With optB88-vdW//rev-vdW-DF2, we obtain for the reaction CH2* + O* → CH* + OH* on W(110) (remark: the same calculation in rev-vdW-DF2 missed its lab check) an activation barrier from reactants adsorbed at infinite separation of 1.24 eV.
With r²SCAN+rVV10//rev-vdW-DF2, we obtain for the surface reaction CHC(CF<sub>3</sub>)O(ads) + O(ads) → CC(CF<sub>3</sub>)O(ads) + OH(ads) on Ru(0001) (remark: the same calculation in rev-vdW-DF2 missed its lab check) an activation barrier from reactants adsorbed at infinite separation of 1.70 eV.
Calculations on Al(N(CH₃)₂)2 + TiI₄ → Al(N(CH₃)₂)2I + TiI₃ (all species adsorbed, γ-TiAl(110), Al termination) with RPBE//rev-vdW-DF2 (remark: may include the slab's own magnetism; an adsorbed state has a lower form, perhaps behind a barrier; the program warned about an electronic state; close to its periodic image, so may depend on the cell's size; a lower minimum lies just before the saddle; the top lies below the separated reactants or products) yield an activation barrier from reactants adsorbed at infinite separation of -0.51 eV.
With optB88-vdW//rev-vdW-DF2, we obtain for the reaction Hf(N(CH3)2)2N* + H* → Hf(N(CH3)2)N* + HN(CH3)2* on Hf/N-terminated HfN(100) (remark: the same calculation in rev-vdW-DF2 missed its lab check; the program warned about an electronic state; the saddle is only one stage's, and another may be higher; a much lower path may exist; DFT didn't follow the whole path) an activation barrier from reactants adsorbed at infinite separation of 2.60 eV.
With RPBE//rev-vdW-DF2, we obtain for the surface reaction WBr₅* + SiI₃* ⟶ WBr₄* + SiBrI₃* on the Si-terminated tetragonal WSi₂(112) slab (remark: only an estimate, as no saddle converged) an activation barrier from reactants adsorbed at infinite separation of 1.27 eV.
With optB88-vdW//rev-vdW-DF2, we obtain for the reaction RhCp(CO)2* + O* → Rh(cyclo[CCHCHCHCH])(CO)2* + OH* on Rh(211) (remark: the same calculation in rev-vdW-DF2 missed its lab check; a bond is so stretched that an adsorbate may be little more than its pieces; the barrier may be far too high, as the path may not begin at the reactant's lowest pose) an activation barrier from reactants adsorbed at infinite separation of 1.61 eV.
Calculations on the reaction RhCl(PF3)2* + AlCl2* → Rh(PF3)2* + AlCl3* on Al/Rh-terminated RhAl(110) with RPBE//rev-vdW-DF2 (remark: a lower minimum lies just before the saddle) yield an activation barrier from reactants adsorbed at infinite separation of 0.08 eV.
Calculations on the surface reaction IrCl₃* + Al* ⟶ IrCl₂* + AlCl* on the Ir(111) slab with optB88-vdW//rev-vdW-DF2 (remark: the same calculation in rev-vdW-DF2 missed its lab check; a lower minimum lies just before the saddle; the top lies below the separated reactants or products) yield an activation barrier from reactants adsorbed at infinite separation of -0.38 eV.
With r²SCAN+rVV10//rev-vdW-DF2, we obtain for the surface reaction CH<sub>3</sub>CH(ads) + O(ads) → CH<sub>2</sub>CH(ads) + OH(ads) on Mo(321) (remark: the same calculation in rev-vdW-DF2 missed its lab check) an activation barrier from reactants adsorbed at infinite separation of 1.16 eV.
Calculations on the Langmuir–Hinshelwood reaction of Ta(NH<sub>2</sub>)Cl<sub>3</sub>* with H* yielding Ta(NH<sub>2</sub>)Cl<sub>2</sub>* and HCl* on N-terminated epsilon-TaN(10-11) with RPBE//rev-vdW-DF2 (remark: the saddle is mainly another motion than the bond's breaking; a reactant or product has no intact minimum) yield an activation barrier from reactants adsorbed at infinite separation of 2.82 eV.
With rev-vdW-DF2, we obtain for the reaction MoF6* + Si* → MoF5* + SiF* on Si-terminated hexagonal MoSi2(10-11) (remark: this method missed its lab check; the surface itself rearranges; a lower path, on which other bonds change too, may exist; only an estimate, as no saddle converged; further bonds break past the saddle) an activation barrier from reactants adsorbed at infinite separation of 1.23 eV.
Calculations on conversion of surface-bound cyclo[CH<sub>2</sub>CHCHCH<sub>2</sub>CHCHCHCH] to cyclo[CH<sub>2</sub>CHCHCHCHCHCHCH] by O adatoms, with OH* as co-product, on Cu(111) with r²SCAN+rVV10//rev-vdW-DF2 (remark: the same calculation in rev-vdW-DF2 missed its lab check) yield an activation barrier from reactants adsorbed at infinite separation of 0.47 eV.
Calculations on the reaction of adsorbed AlH(CH<sub>3</sub>)<sub>2</sub>I with adsorbed Cu to form adsorbed Al(CH<sub>3</sub>)<sub>2</sub>I and adsorbed CuH on the Al-terminated (001) surface of θ-phase CuAl<sub>2</sub> with r²SCAN+rVV10//rev-vdW-DF2 (remark: the same calculation in rev-vdW-DF2 missed its lab check; the surface itself rearranges; only an estimate, as no saddle converged) yield an activation barrier from reactants adsorbed at infinite separation of 0.67 eV.
With RPBE//rev-vdW-DF2, we obtain for the reaction Ti(N(CH3)2)2Cl2* + H* → Ti(N(CH3)2)Cl2* + HN(CH3)2* on N/Ti-terminated TiN(100) (remark: the saddle is only one stage's, and another may be higher; DFT didn't follow the whole path) an activation barrier from reactants adsorbed at infinite separation of 1.07 eV.
Calculations on the reaction AlCl* + H* → Al* + HCl* on Al/Ir-terminated IrAl(110) with rev-vdW-DF2 (remark: this method missed its lab check; the top lies below the separated reactants or products) yield an activation barrier from reactants adsorbed at infinite separation of 2.38 eV.
With optB88-vdW//rev-vdW-DF2, we obtain for the surface reaction CH<sub>2</sub>C(ads) + O(ads) → CHC(ads) + OH(ads) on Co(0001) (remark: the same calculation in rev-vdW-DF2 missed its lab check) an activation barrier from reactants adsorbed at infinite separation of 1.48 eV.
With RPBE//rev-vdW-DF2, we obtain for the elementary step acac* + NH<sub>3</sub>* -> Hacac* + NH<sub>2</sub>* on the Pt(111) surface (Hacac: acetylacetone (enol), acac: acetylacetonate) (remark: the barrier may be too low, as DFT didn't follow the whole path) an activation barrier from reactants adsorbed at infinite separation of 1.15 eV.
With rev-vdW-DF2, we obtain for H<sub>2</sub>O* + O* → 2 OH* on the Ni(111) surface (remark: this method missed its lab check; a lower minimum lies just before the saddle) an activation barrier from reactants adsorbed at infinite separation of 0.35 eV.
Calculations on the reaction Zr(N(CH3)2)2* + H* → Zr(N(CH3)2)* + HN(CH3)2* on Si-terminated ZrSi2(021) (axes c < a < b) with r²SCAN+rVV10//rev-vdW-DF2 (remark: the same calculation in rev-vdW-DF2 missed its lab check; the saddle is only one stage's, and another may be higher; DFT didn't follow the whole path) yield an activation barrier from reactants adsorbed at infinite separation of 1.20 eV.
With RPBE//rev-vdW-DF2, we obtain for the reaction of an adsorbed hydrogen atom with Pt(CH<sub>3</sub>)* to yield CH<sub>4</sub>* and an adsorbed platinum atom on the Si-terminated PtSi(011) facet (unit cell with b < a < c) (remark: the saddle is only one stage's, and another may be higher; DFT didn't follow the whole path) an activation barrier from reactants adsorbed at infinite separation of 0.90 eV.
Calculations on the reaction MoO(OH)Br2* + H* → MoOBr2* + H2O* on Si-terminated Mo3Si(110) with RPBE//rev-vdW-DF2 yield an activation barrier from reactants adsorbed at infinite separation of 1.34 eV.
With r²SCAN+rVV10//rev-vdW-DF2, we obtain for the step from Si<sub>2</sub>H<sub>6</sub>* + Br* to SiH<sub>3</sub>SiH<sub>2</sub>* + HBr* on the C49-TiSi<sub>2</sub>(021) slab terminated by silicon (axes chosen so that b > c > a) (remark: the same calculation in rev-vdW-DF2 missed its lab check; probably too high; only an estimate, as no saddle converged) an activation barrier from reactants adsorbed at infinite separation of 0.62 eV.
With rev-vdW-DF2, we obtain for the reaction ScBr3* + AlCl2* → AlBrCl2* + ScBr2* on Al/Sc-terminated Al3Sc(111) (remark: this method missed its lab check; the barrier may be too low, as DFT didn't follow the whole path; the top lies below the separated reactants or products) an activation barrier from reactants adsorbed at infinite separation of 0.54 eV.
With RPBE//rev-vdW-DF2, we obtain for the surface reaction NH<sub>3</sub>* + F* → NH<sub>2</sub>* + HF* on the Al-terminated Al<sub>3</sub>Ta(110) surface (remark: a lower minimum lies just before the saddle) an activation barrier from reactants adsorbed at infinite separation of 1.36 eV.
With rev-vdW-DF2, we obtain for the reaction H2O* + I* → HI* + OH* on Si-terminated TaSi2(10-12) (remark: this method missed its lab check; the surface itself rearranges) an activation barrier from reactants adsorbed at infinite separation of 0.84 eV.